Computed values

formula & symmetry & theory & result & lab value \\
\hline
Zr5Pb2B8 & P-3m1 & r²SCAN & ρ 7.88 g cm⁻³; energy relative to competing phases 54 meV per atom; cohesive energy of the solid 6.42 eV atom⁻¹; density of states at the Fermi level 0.26 per eV per atom & - \\
Cu2PdPtO4 & Pnnm, no. 58 & r²SCAN & ρ 8.76 g cm⁻³; energy relative to competing phases -5 meV per atom; cohesive energy of the solid 4.31 eV atom⁻¹ & - \\
MnAuHg & I4mm & r²SCAN & ρ 13.77 g cm⁻³; energy relative to competing phases 114 meV per atom; cohesive energy of the solid 2.48 eV atom⁻¹; density of states at the Fermi level 0.24 per eV per atom & - \\
Na3BaMo4O12 & Im-3, no. 204 & r²SCAN & ρ 5.47 g cm⁻³; energy relative to competing phases 24 meV per atom; cohesive energy of the solid 5.39 eV atom⁻¹; density of states at the Fermi level 0.25 per eV per atom & - \\
Mg2SbBO6 & Pnma, no. 62 & r²SCAN & ρ 4.65 g cm⁻³; cohesive energy of the solid 5.35 eV atom⁻¹ & - \\
Ra3LaPd4 & P21/m & r²SCAN & ρ 8.29 g cm⁻³; energy relative to competing phases 39 meV per atom; cohesive energy of the solid 3.65 eV atom⁻¹; density of states at the Fermi level 0.43 per eV per atom & - \\
silver tantalate & C2/m, no. 12 & r²SCAN & ρ 7.82 g cm⁻³; energy relative to competing phases -2 meV per atom; cohesive energy of the solid 6.10 eV atom⁻¹ & AgTaO3 (perovskite type): density = 9.244 g/cm³ (X-ray cell volume) \\
AlGeO2(AsO4) & P1 & r2SCAN+rVV10 & ρ 3.76 g cm⁻³; energy relative to competing phases 103 meV per atom; cohesive energy of the solid 5.14 eV atom⁻¹ & - \\
Ca2Cd15Al2Si6O32 & P-1, no. 2 & r²SCAN & ρ 5.30 g cm⁻³; energy relative to competing phases 65 meV per atom; cohesive energy of the solid 4.70 eV atom⁻¹ & - \\
RbNa3Lu4Hf2O12 & C2/m & r²SCAN & ρ 6.72 g cm⁻³; energy relative to competing phases 58 meV per atom; cohesive energy of the solid 6.33 eV atom⁻¹ & - \\
Lu2WO6 & P2/c, no. 13 & r2SCAN+U & ρ 9.74 g cm⁻³ & - \\
BaLaH2OCl & P4/nmm, no. 129 & r2SCAN+rVV10 & ρ 4.75 g cm⁻³; energy relative to competing phases 23 meV per atom; cohesive energy of the solid 4.70 eV atom⁻¹ & - \\